Calculated properties

## monoclinic AgLi$_2$F$_4$ (space group C2/c)
r²SCAN results
volume: 11 Å³ per atom